1. OH-covered m-HfO2(-111) (terminal hydroxyls: 2.3 nm⁻², bridging hydroxyls: 2.3 nm⁻²), reaction O-H* + Hf(NMe2)4 → O-Hf(NMe2)3* + HNMe2 (Hf(NMe2)4 = tetrakis(dimethylamido)hafnium) at a full inhibitor layer of (dimethylamino)trimethylsilane (bound by SiMe3(NMe2) + H* → SiC3H9* + C2H7N; 3.1 per nm²), at a gas pressure of 10 Pa, in a 1.31 nm² simulation cell: transition-state theory on rev-vdW-DF2//r²SCAN+rVV10 (remark: not checked against measurements; from a constrained structure, not a true saddle; with estimated vibrations) log10 of the first-order rate constant for reaction of the adsorbed species, in s⁻¹, at 250 °C -39.5
2. bare TiN(100) slab, reaction HfCl4 → HfCl3* + Cl* at a full inhibitor layer of ethanol (bound by EtOH → C2H5O* + ½ H2; 6.7 per nm²), at a gas pressure of 10 Pa, in a 1.78 nm² simulation cell: transition-state theory on rev-vdW-DF2//r²SCAN+rVV10 (remark: not checked against measurements; from a constrained structure, not a true saddle; the top is only an upper limit; the top may be a constrained point on the way into the layer; with estimated vibrations) log10 of the first-order rate constant for reaction of the adsorbed species, in s⁻¹, at 250 °C -2.1, log10 of the backward rate constant (s⁻¹) at 250 °C -2.4, decadic logarithm of the reaction probability per incident molecule at 250 °C -16.6
3. methylated amorphous SiO2 (a model of SiOCH), with 2.8 Si-CH3 and 1.4 OH per nm², reaction O-[C3H9Si]* + Ir(MeCp)(chd) → O-Ir(chd)* + [C3H9Si]MeCp (Ir(MeCp)(chd) = (1,3-cyclohexadiene)(methylcyclopentadienyl)iridium) at a full inhibitor layer of (dimethylamino)trimethylsilane (bound by SiMe3(NMe2) + H* → SiC3H9* + C2H7N; 0.7 per nm²), 1.45 nm² cell, gas at 10 Pa: transition-state theory on HSE06-D3(BJ)//r²SCAN+rVV10 (remark: not checked against measurements; a higher saddle may lie on the way; one patch of a glass that a learned potential made; the slab may have a lower form; with estimated vibrations) log10 of the first-order rate constant for reaction of the adsorbed species, in s⁻¹, at 250 °C -21.4
4. bare (111) face of copper, reaction [C6H5N]H* + Al(iBu)3 → [C6H5N]Al(iBu)2* + isobutane (Al(iBu)3 = triisobutylaluminium) at a full inhibitor layer of aniline (bound by aniline → C6H6N* + ½ H2; 5.4 per nm²), at a gas pressure of 10 Pa, in a 1.48 nm² simulation cell: transition-state theory on rev-vdW-DF2//r²SCAN+rVV10 (remark: not checked against measurements; a lower path may exist; from a constrained structure, not a true saddle; with estimated vibrations) log10 of the first-order rate constant for reaction of the adsorbed species, in s⁻¹, at 250 °C -48.2
5. amorphous Ta2O5 with 4.7 OH per nm², reaction O-H* + Ru(EtCp)(dmpd) → O-Ru(dmpd)* + EtCpH (Ru(EtCp)(dmpd) = (2,4-dimethylpentadienyl)(ethylcyclopentadienyl)ruthenium), 1.27 nm² cell, gas at 10 Pa: transition-state theory on HSE06-D3(BJ)//r²SCAN+rVV10 (remark: r2SCAN+rVV10 missed its lab check on sticking probabilities; one patch of a glass that a learned potential made; the saddle may be that of another motion; the slab has a lower form) log10 of the first-order rate constant for reaction of the adsorbed species, in s⁻¹, at 250 °C -3.2
6. bare (0001) face of cobalt, reaction CoCp2 → C10H9Co* + H* (by C-H scission; CoCp2 = bis(cyclopentadienyl)cobalt) at a full inhibitor layer of butanethiol (bound by BuSH → C4H9S* + ½ H2; 6.1 per nm²), at a gas pressure of 10 Pa, in a 1.47 nm² simulation cell: transition-state theory on optB88-vdW//r²SCAN+rVV10 (remark: not checked against measurements; a surface atom is drawn up, over an unknown barrier; from a constrained structure, not a true saddle; its electronic state is in doubt; with estimated vibrations) log10 of the first-order rate constant for reaction of the adsorbed species, in s⁻¹, at 250 °C -40.6
7. bare Ru(0001), reaction HfCpCl3 → Hf(C5H5)Cl2* + Cl* (HfCpCl3 = trichloro(cyclopentadienyl)hafnium) at a full inhibitor layer of acetylacetone (enol) (bound by Hacac → C5H7O2* + ½ H2; 2.5 per nm²), 1.57 nm² cell, gas at 10 Pa: transition-state theory on optB88-vdW//r²SCAN+rVV10 (remark: not checked against measurements; from a constrained structure, not a true saddle; the inhibitors move aside, over an unknown barrier; the top may be a constrained point on the way into the layer; with estimated vibrations) log10 of the first-order rate constant for reaction of the adsorbed species, in s⁻¹, at 250 °C 0.8
8. bare W(110), reaction Hf(NMe2)4 → Hf(NMe2)3* + NMe2* (Hf(NMe2)4 = tetrakis(dimethylamido)hafnium) at a full inhibitor layer of phenol (bound by phenol → C6H5O* + ½ H2; 2.7 per nm²), 1.48 nm² cell, gas at 10 Pa: transition-state theory on optB88-vdW//r²SCAN+rVV10 (remark: not checked against measurements; with estimated vibrations) log10 of the first-order rate constant for reaction of the adsorbed species, in s⁻¹, at 250 °C -6.2
9. amorphous WO3 with 4.1 OH per nm² (a model of tungsten's native oxide), carrying the product of Mo(C6H6)2 → Mo(C6H6)* + C6H6, reaction Mo(C6H6)* + H2 → MoH(C6H6)* + H* (with that H on an atom that held the fragment), at a gas pressure of 10 Pa, in a 1.46 nm² simulation cell: transition-state theory on rev-vdW-DF2//r²SCAN+rVV10 (remark: not checked against measurements; a higher saddle may lie on the way; a lower path may exist; a spin crossing wasn't calculated; its electronic state is in doubt; one patch of a glass that a learned potential made; the precursor's own reaction is doubtful; with estimated vibrations) log10 of the first-order rate constant for reaction of the adsorbed species, in s⁻¹, at 250 °C 5.7
10. bare (110) face of molybdenum, reaction Mo(CO)6 → Mo(CO)5* + CO* at a full inhibitor layer of octylphosphonic acid (bound by OctPO3H2 → PC8H18O3* + ½ H2; 5.9 per nm²), at a gas pressure of 10 Pa, in a 1.54 nm² simulation cell: transition-state theory on rev-vdW-DF2//r²SCAN+rVV10 (remark: not checked against measurements; from a constrained structure, not a true saddle; the inhibitors move aside, over an unknown barrier; with estimated vibrations) log10 of the first-order rate constant for reaction of the adsorbed species, in s⁻¹, at 250 °C -125.7
11. m-ZrO2(-111) hydroxylated with 4.5 bridging OH nm⁻², reaction O-H* + Ru(C6H6)(chd) → O-Ru(chd)(C6H6·H)* (Ru(C6H6)(chd) = (benzene)(1,3-cyclohexadiene)ruthenium), at a gas pressure of 10 Pa, in a 1.33 nm² simulation cell: transition-state theory on optB88-vdW//r²SCAN+rVV10 (remark: r2SCAN+rVV10 missed its lab check on sticking probabilities; a higher saddle may lie on the way; a lower path may exist; with estimated vibrations) log10 of the first-order rate constant for reaction of the adsorbed species, in s⁻¹, at 250 °C -7.6
12. a-Si3N4 with an areal density of 4.3 per nm² for NH2 and 4.3 per nm² for NH, reaction Ir(MeCp)(chd) → Ir(MeCp)* + chd (Ir(MeCp)(chd) = (1,3-cyclohexadiene)(methylcyclopentadienyl)iridium), at a gas pressure of 10 Pa, in a 1.16 nm² simulation cell: transition-state theory on rev-vdW-DF2//r²SCAN+rVV10 (remark: this method missed its lab check on sticking probabilities; a higher saddle may lie on the way; a lower path may exist; its edge-sharing tetrahedra may be unusually reactive; one patch of a glass that a learned potential made; the saddle covers only part of the step; the slab has a lower form; with estimated vibrations) log10 of the first-order rate constant for reaction of the adsorbed species, in s⁻¹, at 250 °C -16.1
13. amorphous Al2O3 with 7.2 OH per 100 Å² of surface, reaction [C6H6N]* + GaCl3 → Cl* + [C6H6N]GaCl2 at a full inhibitor layer of aniline (bound by aniline + OH* → C6H6N* + H2O; 4.5 per nm²), less one molecule per cell,, at a gas pressure of 10 Pa, in a 1.11 nm² simulation cell: transition-state theory on HSE06-D3(BJ)//r²SCAN+rVV10 (remark: not checked against measurements; from a constrained structure, not a true saddle; one patch of a glass that a learned potential made; the slab has a lower form; with estimated vibrations) log10 of the first-order rate constant for reaction of the adsorbed species, in s⁻¹, at 250 °C 4.7
14. amorphous MoO3 with 4.1 OH per nm² (a model of molybdenum's native oxide), carrying the product of Ru(PhEt)(Et-chd) → Ru(PhEt)* + Et-chd, reaction Ru(PhEt)* + H2 → RuH(PhEt·H)*, at a gas pressure of 10 Pa, in a 1.46 nm² simulation cell: transition-state theory on HSE06-D3(BJ)//r²SCAN+rVV10 (remark: not checked against measurements; a lower path may exist; a structure isn't fully relaxed; an approximate top, which may be no true saddle; includes a rearrangement of the surface; its electronic state is in doubt; one patch of a glass that a learned potential made; the precursor's own reaction is doubtful; with estimated vibrations) log10 of the first-order rate constant for reaction of the adsorbed species, in s⁻¹, at 250 °C 1.2
15. Si0.5Ge0.5(100) with OH on the Si end and H on the Ge end of each dimer, placed on alternate sides of the row, reaction O-[C3H9Si]* + Hf(NMe2)4 → O-Hf(NMe2)3* + [C3H9Si]NMe2 (Hf(NMe2)4 = tetrakis(dimethylamido)hafnium) at a full inhibitor layer of (dimethylamino)trimethylsilane (bound by SiMe3(NMe2) + H* → SiC3H9* + C2H7N; 3.3 per nm²), less one molecule per cell,, at a gas pressure of 10 Pa, in a 1.22 nm² simulation cell: transition-state theory on rev-vdW-DF2//r²SCAN+rVV10 (remark: not checked against measurements; from a constrained structure, not a true saddle; one random arrangement of the alloy; with estimated vibrations) log10 of the first-order rate constant for reaction of the adsorbed species, in s⁻¹, at 250 °C -14.5
16. bare (111) face of rhodium, reaction Hf(NMe2)4 → C8H23HfN4* + H* (by C-H scission; Hf(NMe2)4 = tetrakis(dimethylamido)hafnium) at a full inhibitor layer of butanethiol (bound by BuSH → C4H9S* + ½ H2; 7.0 per nm²), less one molecule per cell,, at a gas pressure of 10 Pa, in a 0.99 nm² simulation cell: transition-state theory on optB88-vdW//r²SCAN+rVV10 (remark: not checked against measurements; a surface atom is drawn up, over an unknown barrier; from a constrained structure, not a true saddle; its electronic state is in doubt; r2SCAN+rVV10's magnetism here may be an artefact; the reference layer relaxed to a lower form; with estimated vibrations) log10 of the first-order rate constant for reaction of the adsorbed species, in s⁻¹, at 250 °C -30.4
17. wurtzite-phase ZnO(0001) hydroxylated to a coverage of 5.6 bridge-bonded OH per nm², reaction Ru(EtCp)2 → Ru(EtCp)* + EtCp* (Ru(EtCp)2 = bis(ethylcyclopentadienyl)ruthenium) at a full inhibitor layer of butanethiol (bound by BuSH + OH* → C4H9S* + H2O; 5.5 per nm²), at a gas pressure of 10 Pa, in a 1.44 nm² simulation cell: transition-state theory on rev-vdW-DF2//r²SCAN+rVV10 (remark: not checked against measurements; from a constrained structure, not a true saddle; the polar slab has an unscreened field; with estimated vibrations) log10 of the first-order rate constant for reaction of the adsorbed species, in s⁻¹, at 250 °C -85.2
18. Si(100)-(2×1), with one H on each dimer atom, carrying the product of Mo(cht)(CO)3 → Mo(cht)(CO)2* + CO, reaction Mo(cht)(CO)2* + H2 → Mo(cht)(CO)(H2)* + CO, at a gas pressure of 10 Pa, in a 1.18 nm² simulation cell: transition-state theory on rev-vdW-DF2//r²SCAN+rVV10 (remark: not checked against measurements; the saddle may be that of another motion; with estimated vibrations) log10 of the first-order rate constant for reaction of the adsorbed species, in s⁻¹, at 250 °C -4.8